Q: What does PBEsol give for SmAgSb2 [P4/nmm] (remark: 4f levels left out)?
A: The theoretical band gap is 0.00 eV.

Task: estimate the DD-r²SCANH with spin-orbit coupling result for B2 Ca1 O6 Sn1 [No. 163].
Answer: theoretical band gap 7.45 eV

Task: estimate the r²SCAN+rVV10 result for Ag1 Cl3 K2 [No. 194].
Answer: theoretical band gap 2.99 eV

Q: What does HSE06 give for Bi1 H1 Sr2 [No. 123]?
A: The theoretical band gap is 0.37 eV.

Q: What does HSE06 give for As1 K3 O3 S1 [No. 161]?
A: The theoretical band gap is 4.76 eV.

Task: estimate the r2SCAN result for cesium tetrafluoroaluminate (CsAlF4) [No. 123].
Answer: theoretical band gap 8.19 eV

Q: What does DD-r²SCANH with spin-orbit coupling give for As1 Ba1 Na1 [No. 62]?
A: The theoretical band gap is 1.94 eV.

Task: estimate the r2SCAN result for Mn6 Si5 [No. 72].
Answer: theoretical band gap 0.00 eV

Task: estimate the HSE06 result for I2 Ni1 Se3 [No. 2].
Answer: theoretical band gap 1.60 eV

Q: What does HSE06+D3 give for Cs1 F5 O1 W1 [No. 107]?
A: The theoretical band gap is 6.04 eV.

Task: estimate the HSE06 result for Ba1 Ca1 Mo2 O8 [No. 15].
Answer: theoretical band gap 6.02 eV

Task: estimate the HSE06 result for Ba1 In2 N4 Zn2 [No. 12].
Answer: theoretical band gap 1.24 eV

Task: estimate the GW (G0W0@r²SCAN) result for Au1 Cl2 Rb1 [No. 140] (start: r²SCAN).
Answer: theoretical band gap 5.08 eV

Task: estimate the r2SCAN result for Co1 F3 O2 Rb4 [No. 65].
Answer: theoretical band gap 0.70 eV

Task: estimate the HSE06 result for diiodine trioxide (I2O3) [No. 63].
Answer: theoretical band gap 1.69 eV

Q: What does HSE06 give for Rb2O [P21/c]?
A: The theoretical band gap is 2.46 eV.

Q: What does HSE06 give for As1 Na2 Sb1 Se4 [No. 7]?
A: The theoretical band gap is 1.48 eV.

Task: estimate the HSE06 result for Bi2 Cs2 Na1 Y1 [No. 72].
Answer: theoretical band gap 1.31 eV

Task: estimate the r²SCAN+rVV10 result for cesium telluride (Cs2Te) [No. 136].
Answer: theoretical band gap 1.46 eV
As measured, Cs2Te (Pnma) has a band gap of 3.3 eV.

Q: What does HSE06 give for yttrium oxide (Y2O3) [No. 148]?
A: The theoretical band gap is 5.73 eV.
Measurements on Y2O3 (cubic, Ia-3) find a band gap of 5.6 eV.

Q: What does PBE give for B2 Cu2 S3 [No. 157]?
A: The theoretical band gap is 0.53 eV.

Q: What does HSE06 give for YSb3F12 [R3m]?
A: The theoretical band gap is 6.54 eV.

Q: What does r2SCAN give for G-phase Sc6Ni16Ge7?
A: The theoretical band gap is 0.00 eV.

Q: What does r²SCAN+D4 give for As2 H3 I4 N1 [No. 1]?
A: The theoretical band gap is 2.13 eV.